Simulation summary

We ran r2SCAN+rVV10 on rescaled PBEsol geometries on the step along [-12-10] on the (10-10) surface of Ru [P63/mmc] (unreconstructed, terrace ending in a close pair of planes, one layer high, from the vicinal (40-41) surface with terraces 16.9 Å wide, lowest-energy edge termination in PBEsol, whose least coordinated atom is Ru with 8 neighbours) (remark: run without spin, though a magnetic state lies lower; such dipoles came out smaller than the few measured ones) and found that its step dipole per period along the edge (positive values lower the work function) is -0.031 D.
When the step along [011] on the Al-ended (100) surface of RuAl [Pm-3m] (unreconstructed, one layer high, from the vicinal (6 -1 1) surface with terraces 12.6 Å wide, third lowest-energy edge termination in PBEsol at midway chemical potentials, whose least coordinated atom is Al with 7 neighbours, with 1 fewer Al atom per period than the crystal and its terraces would have) is calculated with DFT-PBEsol (remark: such dipoles came out smaller than the few measured ones), the step dipole per period along the edge (positive values lower the work function) is -0.898 D.
We ran DFT-PBEsol on the step along [1-10] on the (110) surface of NiAl [Pm-3m] (unreconstructed, one layer high, from the vicinal (3 3 -1) surface with terraces 8.6 Å wide, second lowest-energy edge termination in PBEsol at midway chemical potentials, whose least coordinated atom is Ni with 7 neighbours, with 0.5 fewer Al atoms per period than the crystal and its terraces would have) (remark: rough, as it depends on the slab's thickness; such dipoles came out smaller than the few measured ones) and found that its step dipole per period along the edge (positive values lower the work function) is 0.115 D.
When the A step (close-packed, with a square microfacet) on the (111) surface of CoSi2 (fluorite structure, unreconstructed, terrace ending in a whole Si-Co-Si layer, one layer high, from the vicinal (112) surface with terraces 8.7 Å wide, second lowest-energy edge termination in PBEsol at midway chemical potentials, whose least coordinated atom is Si with 5 neighbours, stoichiometric) is calculated with r2SCAN+rVV10 on rescaled PBEsol geometries (remark: such dipoles came out smaller than the few measured ones), the step dipole per period along the edge (positive values lower the work function) is 0.291 D.
We ran r2SCAN+rVV10 on rescaled PBEsol geometries on the step along [001] on the (110) surface of Mo [Im-3m] (unreconstructed, one layer high, from the vicinal (320) surface with terraces 11.1 Å wide) (remark: such dipoles came out smaller than the few measured ones) and found that its step dipole per period along the edge (positive values lower the work function) is 0.268 D.